{"formula": "Sc1 Zn6 Zr2(10-10)", "sg": "P6/mmm, #191", "case": "slab thickness = 12.8 Å", "xc": "r²SCAN", "average DOS within approximately ±0.2 eV of the Fermi level [states/eV per atom]": 0.914}
{"formula": "Al4 Cu1 Ni2", "sg": "R-3m, #166", "xc": "LDA", "average DOS within approximately ±0.2 eV of the Fermi level [states/eV per atom]": 0.344}